trigonal CdZnTe$_2$ (P3m1), neutral V$_{\mathrm{Cd}}$, 36-atom cell, from the pure elements / PBE / ΔE$_f$: 2.23 eV
β-Si3N4 (P63/m), neutral N vacancy (site 2 of 2), 28-atom cell, Si-rich / LDA / ΔE$_f$: 3.38 eV
tetragonal ThGeSe (I4/mmm), neutral V$_{\mathrm{Se}}$, 30-atom cell, from the pure elements / PET-OMat-S (machine-learned potential) / ΔE$_f$: 4.06 eV
tetragonal Ba$_2$HfZrO$_6$ (P4/mmm), neutral V$_{\mathrm{Zr}}$, 40-atom cell, from the pure elements / PBEsol / ΔE$_f$: 16.77 eV
tetragonal MgLa$_2$Ni$_2$ (P4/mbm), neutral V$_{\mathrm{Ni}}$, 30-atom cell, from the pure elements / PW91 (remark: doubtful: it includes the strain energy of another functional's geometry) / ΔE$_f$: 0.59 eV
orthorhombic Pt$_5$Ga$_3$ (Cmmm), neutral V$_{\mathrm{Pt}}$ (next to 6 Ga and 6 Pt), 32-atom cell, Ga-rich / PET-OMAD-S (machine-learned potential) / ΔE$_f$: 0.23 eV
trigonal Ti$_3$CN$_2$ (P$\bar{3}$m1), neutral V$_{\mathrm{Ti}}$ (next to 6 N), 24-atom cell, from the pure elements / PBEsol / ΔE$_f$: 4.47 eV
trigonal MgZnO$_2$ (P3m1), neutral V$_{\mathrm{Mg}}$ (site 1 of 3), 36-atom cell, from the pure elements / LDA (remark: doubtful: it includes the strain energy of another functional's geometry) / ΔE$_f$: 9.09 eV
orthorhombic palladium diselenide, neutral Pd$_{\mathrm{Se}}$, 24-atom cell, Pd-rich / r2SCAN (remark: doubtful: it includes the strain energy of another functional's geometry) / ΔE$_f$: 0.53 eV
Al2GaInN4 (P-42m), neutral interstitial nitrogen (N_i), 64-atom cell, from the pure elements / PET-OMat-S+D3(BJ) (machine-learned potential) / ΔE$_f$: 3.58 eV
orthorhombic Ti$_4$CN$_3$ (Cmmm), neutral C$_{\mathrm{N}}$ (site 1 of 2), 32-atom cell, from the pure elements / RPBE (remark: doubtful: it includes the strain energy of another functional's geometry) / ΔE$_f$: 1.65 eV
trigonal Cu$_2$Al$_3$ (P$\bar{3}$m1), neutral V$_{\mathrm{Al}}$ (6-fold site), 45-atom cell, Al-rich / r²SCAN+D3(BJ) (remark: doubtful) / ΔE$_f$: 0.46 eV
orthorhombic Sn$_3$GeO$_8$ (Immm), neutral V$_{\mathrm{O}}$ (site 1 of 3), 24-atom cell, from the pure elements / MACE-MPA-0 (machine-learned potential) / ΔE$_f$: 4.11 eV
trigonal TiMo$_3$Al$_2$C$_2$ (P3m1), neutral V$_{\mathrm{Ti}}$, 32-atom cell, from the pure elements / PBEsol / ΔE$_f$: 4.57 eV
trigonal TaWSSe$_3$ (P3m1), neutral V$_{\mathrm{S}}$, 24-atom cell, from the pure elements / optB88-vdW (remark: doubtful: it includes the strain energy of another functional's geometry) / ΔE$_f$: 3.46 eV
trigonal Ge$_3$As$_4$ (P31c), neutral V$_{\mathrm{As}}$ (site 3 of 4), 28-atom cell, Ge-rich / MACE-MPA-0 (machine-learned potential) / ΔE$_f$: 0.74 eV
monoclinic HZO (Pc), neutral V$_{\mathrm{Zr}}$, 24-atom cell, from the pure elements / PBEsol (remark: doubtful: the run may have ended in a false, metastable or unconverged electronic or spin state) / ΔE$_f$: 16.75 eV
LiCuIn2Te4 (I-4), neutral In-on-Li antisite, under +2% of biaxial strain in the (001) plane, 32-atom cell, from the pure elements / PET-MAD-S 1.6 (machine-learned potential) / ΔE$_f$: 2.08 eV
BaPbZr2O6 (Amm2), neutral O vacancy (site 4 of 4), 30-atom cell, from the pure elements / LDA (remark: doubtful: it includes the strain energy of another functional's geometry) / ΔE$_f$: 5.43 eV
hexagonal KSnP (P6$_3$mc), neutral V$_{\mathrm{Sn}}$, 24-atom cell, from the pure elements / LDA (remark: doubtful: it includes the strain energy of another functional's geometry) / ΔE$_f$: 2.85 eV
orthorhombic GaAl$_5$As$_6$ (Pmm2), neutral V$_{\mathrm{Al}}$ (site 1 of 3), 24-atom cell, from the pure elements / PBEsol / ΔE$_f$: 3.91 eV
monoclinic Hf$_3$ZrS$_5$Se$_3$ (Cm), neutral Se$_{\mathrm{S}}$ (site 2 of 5), 24-atom cell, from the pure elements / r²SCAN+D3(BJ)-ATM (remark: doubtful: it includes the strain energy of another functional's geometry) / ΔE$_f$: 0.55 eV
monoclinic SnGe$_2$N$_4$ (Pm), neutral Ge$_{\mathrm{Sn}}$ (site 2 of 2), 28-atom cell, from the pure elements / MS2 (remark: doubtful: it includes the strain energy of another functional's geometry) / ΔE$_f$: -0.92 eV
tetragonal Nb$_2$CrB$_2$ (P4/mbm), neutral V$_{\mathrm{Cr}}$, 30-atom cell, from the pure elements / r2SCAN (remark: doubtful: it includes the strain energy of another functional's geometry) / ΔE$_f$: 2.06 eV
orthorhombic Ta$_2$NbSi$_6$ (C222), neutral V$_{\mathrm{Ta}}$, 36-atom cell, from the pure elements / PBEsol / ΔE$_f$: 3.66 eV
α-TiPt, neutral V$_{\mathrm{Pt}}$, 32-atom cell, Ti-rich / PBEsol / ΔE$_f$: 1.45 eV
trigonal Sn$_3$S$_2$Se (P$\bar{3}$m1), neutral Sn$_{\mathrm{S}}$, 24-atom cell, from the pure elements / LDA (remark: doubtful) / ΔE$_f$: 2.07 eV
cubic PdCd$_3$ (Pm$\bar{3}$m), neutral V$_{\mathrm{Cd}}$, 32-atom cell, Pd-rich / PET-OMat-S (machine-learned potential) / ΔE$_f$: 0.30 eV
monoclinic Ge$_2$Si$_3$O$_{10}$ (C2), neutral V$_{\mathrm{Ge}}$, 30-atom cell, from the pure elements / r2SCAN (remark: doubtful: it includes the strain energy of another functional's geometry) / ΔE$_f$: 10.49 eV
monoclinic Ge$_3$Si$_3$N$_8$ (C2), neutral V$_{\mathrm{Ge}}$ (site 1 of 2), 28-atom cell, from the pure elements / PBEsol / ΔE$_f$: 8.65 eV
hexagonal CaAuAs (P6$_3$/mmc), neutral V$_{\mathrm{As}}$, 24-atom cell, from the pure elements / r2SCAN (remark: doubtful) / ΔE$_f$: 2.47 eV
orthorhombic SnSi$_3$Ge$_4$ (Amm2), neutral Si$_{\mathrm{i}}$, 32-atom cell, from the pure elements / PET-OMAD-S (machine-learned potential) / ΔE$_f$: 2.80 eV